DFT results

(11-2) BaHf(PO4)2 surface (C2/m, monoclinic); DFT-r2SCAN; γ_surf: 0.68 J/m2
Ba4Nb2O9 (P63/m, hexagonal); r2SCAN with the gap of HSE06, with independent particles; largest principal static electronic refractive index n(0): 1.97; single-oscillator energy E0: 9.2 eV
ditungsten boride (I4/mcm, tetragonal); DFT-r2SCAN; shear modulus: 171 GPa; Young modulus: 442 GPa
magnesium indium oxide (Imma, orthorhombic); r2SCAN+rVV10; bulk modulus B: 160 GPa
Rb3FeO3 (C2/m, monoclinic); DFT-r2SCAN; magnetic moment: 0.00 μB per atom
cadmium silicon phosphide chalcopyrite; PBEsol, with the gap widened to HSE06's; high-frequency dielectric constant with the band gap corrected to the HSE06 value: 9.5; static dielectric constant ε0 with a scissor correction to the HSE06 gap: 12.1
Ca2ScNi7P3 (I-4m2, tetragonal); DFT-r2SCAN; shear modulus: 59 GPa; Young modulus: 155 GPa
Ca2NdNbO6 (Pc, monoclinic); DFT-r2SCAN (remark: 4f moments left out); magnetic moment: 0.00 μB per atom
Y2Mo2C3 (C2/m); DFT-r2SCAN; λ⟨ω²⟩ (r2SCAN): 391 meV²; logarithmic average phonon frequency ω_log in r2SCAN: 32.9 meV
NaTi(HPO4)(PO4) (Pc), temperature: 300; Boltzmann equation in r2SCAN+U; average lattice thermal conductivity at 300 K (r2SCAN+U): 2.51 W/mK; r2SCAN+U BTE phonon thermal conductivity κph in the direction of poorest heat conduction at 300 K: 1.76 W/mK; lattice thermal conductivity anisotropy κ_max/κ_min at 300 K (r2SCAN+U, BTE): 2.04; r2SCAN+U BTE mode-averaged phonon linewidth normalized by frequency at 300 K: 2.70 %; proportion of κ_lat due to intermode phonon tunnelling at 300 K (Boltzmann transport, r²SCAN+U): 24.00 %
Pt7Au2 (P-31m, trigonal); r2SCAN+rVV10; ΔEf: 0.04 eV/atom
(010) TiTa2Mo surface (Immm, orthorhombic); DFT-r2SCAN; γ_surf: 2.43 J/m2
ZrTi3Ge4O12 (I4mm, tetragonal); DFT-HSE06; magnetic moment: 0.00 μB per atom
Y6Te2S (P21/c, monoclinic); DFT-r2SCAN; magnetic moment: 0.00 μB per atom
HfTa2N (I4/mmm); DFT-r2SCAN; ΔEf: -0.92 eV/atom
tin(II) thiocyanate (P-1, triclinic); HSE06 with spin-orbit coupling where it matters; effective mass of electrons: 1.43 m_0
Ag2MgSiSe4 (I-42m, tetragonal); DD-RSH-CAM; calculated band gap energy Eg from DD-RSH-CAM: 2.34 eV
CaZn2O3 (Cmc21, orthorhombic); DFT-HSE06; calculated band gap: 3.46 eV
silicon monoselenide (Cmc21, orthorhombic); r2SCAN+rVV10; ΔEf: -0.33 eV/atom
Er2NiS (Cmcm, orthorhombic); DFT-r2SCAN (remark: 4f levels left out); calculated band gap: 0.00 eV
SrI4 (P-1, triclinic); DFT-r2SCAN; ΔEf: -1.17 eV/atom
CaZnSeS (P3m1, trigonal); DFT-r2SCAN; bulk modulus B: 48 GPa
LuCuW2O8 (P2/c, monoclinic); r2SCAN+rVV10; magnetic moment: 0.00 μB per atom
harmunite (calcium ferrite); r2SCAN+U with the gap of HSE06, with independent particles; film extinction coefficient at 365 nm: 0.16; real part of the film's complex refractive index at 365 nm: 2.69